DD-RSH-CAM predicts that Ta at an interstitial site in YAG (yttrium aluminium garnet) has a shortest Ta–O separation, defect charge 0 of 1.93 Å.